Computed values

## Si2ON2 in #36, Na_i center
DD-RSH-CAM results
remark: this charge state isn't settled
shortest Na–O separation, defect charge -1: 2.32 Å

## HfSiO4 in I41/amd, Na on Si's site
DD-RSH-CAM results
shortest Na–O separation, defect charge 0: 1.95 Å
distance of the Na atom from the lattice site, charge 0: 1.45 Å
shortest Na–O separation, defect charge -2: 1.95 Å
distance of the Na atom from the lattice site, charge -2: 0.20 Å
shortest Na–O separation, defect charge -3: 1.95 Å
distance of the Na atom from the lattice site, charge -3: 0.01 Å